First-principles data

- MnBeSe2 [P-4m2]: GGA-PBEsol GH 23.45 GPa, modulus of elasticity (Hill average) 62.89 GPa, largest local magnetic moment (spin contribution) 4.243 Bohr magnetons, νH 0.341, aggregate compressional wave velocity VP 4.646 km/s, transverse sound velocity vt of the polycrystalline aggregate 2.282 km/s
- La6SiP2S3 [#12], neutral missing La atom (next to 2 P, 3 S and 1 Si), cell size N_atoms = 36: SOGGA (remark: doubtful) density of states within about 0.4 eV of the Fermi energy 0.298 states/eV per atom
- ordered Zr0.5Ti0.5Fe [#123], neutral missing Ti atom, cell size N_atoms = 32: HSE (remark: doubtful: the average over energy may be far from the value at the Fermi level itself, and can even change the other way) density of states within about 0.4 eV of the Fermi energy 0.268 states/eV per atom
- Ni2Co3Fe2, (100)-oriented slab, around 8 Å in thickness, indices relative to the ordered structure's axes, outermost Fe exchanged for Mn: HSE calculated electronic band gap 0.00 eV
- CrPd5Te [P4/mmm], S substituting for Te, 1 in 4: r²SCAN (remark: not the ground state) density of states within about 0.4 eV of the Fermi energy 0.780 states/eV per atom, DOS spin polarization near EF 61.10 %, total spin magnetic moment of the cell 15.66 Bohr magnetons, largest local magnetic moment (spin contribution) 3.668 Bohr magnetons
- Ag2Pd (001) [#62], 9.1 Å thick: optB88-vdW (remark: doubtful) work function φ 4.80 eV
- Ge5Si [P31m]: MS1 ΔHf 0.03 eV per atom
- Ni2TbSi2 [#139]: HSE (remark: doubtful: the cells may be in different spin or electronic states, so their differences needn't come from the stated change) density of states within about 0.4 eV of the Fermi energy 0.824 states/eV per atom, DOS spin polarization near EF -52.92 %, largest local magnetic moment (spin contribution) 6.239 Bohr magnetons
- Al3InAs3Sb [#6], neutral missing In atom, cell size N_atoms = 32: HSE calculated maximum gap around the Fermi energy 1.023 eV, calculated E_gap (HOMO-LUMO) 0.000 eV
- Zn3AuAgRh [#139]: rev-vdW-DF2 (remark: doubtful: it includes the strain energy of another functional's geometry) alloy formation enthalpy from the P4/mmm parent compounds RhAu2Zn3 and RhAg2Zn3 -14.62 meV atom⁻¹
- WMoSi2 [P4mm]: r²SCAN density of states within about 0.2 eV of the Fermi energy 0.295 states/eV per atom, avg. Fermi velocity vF 4.364 10⁵ m/s
- α-sodium metavanadate (001) [#15], 11.1 Å thick: HSE EA 3.32 eV
- BiLa3S2 [#164]: r²SCAN density of states within about 0.2 eV of the Fermi energy 0.474 states/eV per atom
- Au5Ni3Co2Fe2 [#8]: r²SCAN density of states within about 0.4 eV of the Fermi energy 0.691 states/eV per atom, DOS spin polarization near EF -60.36 %, largest local magnetic moment (spin contribution) 3.323 Bohr magnetons, alloy formation enthalpy from the Amm2 parent compounds FeCoNi4 and FeCoAu4 60.11 meV atom⁻¹
- AlGa5NP5 [#6], neutral N-on-P antisite defect (site 2 of 5), cell size N_atoms = 24: DD-r2SCANH calculated maximum gap around the Fermi energy 1.023 eV, calculated E_gap (HOMO-LUMO) 1.023 eV
- Ni8Fe3Mn [#69]: GGA-PBEsol density of states within about 0.4 eV of the Fermi energy 1.038 states/eV per atom, DOS spin polarization near EF -26.64 %, largest local magnetic moment (spin contribution) 2.845 Bohr magnetons